Simulation summary

* La-decorated O vacancy (2 adjacent Hf replaced with 2 La) in the vicinity of the a-HfO$_2$-on-a-InGaZnO$_4$ interface, in the amorphous HfO$_2$, 5.7 Å away from interface 1: HSE06 (remark: one site in one model; a metastable level; this method missed its lab check) E(+1/0) − E$_V$, with E$_V$ of amorphous InGaZnO$_4$ 1.40 eV
* Si vacancy close to the interface between an amorphous SiO$_2$ layer and the amorphous InGaZnO$_4$ beneath it, in the amorphous SiO$_2$, 1.8 Å away from interface 1: r²SCAN (remark: one site in one model; a metastable level in HSE06; includes a wider rearrangement of the stack; the same calculation in HSE06 missed its lab check) E(0/-1) − E$_V$, with E$_V$ of amorphous InGaZnO$_4$ 1.29 eV
* interstitial Cu near the interface of amorphous Al2O3 on amorphous InGaZnO4, 1.2 Å into the amorphous InGaZnO4 from interface 1, bonded to 4 O at charge +3, bonded to 3 O at charge +1: TASK (remark: one site in one model; one charge is only metastable; the glass itself may hold the carrier; not converged with the cell's size) E(+3/+2) − E$_V$, with E$_V$ of amorphous InGaZnO$_4$ -0.64 eV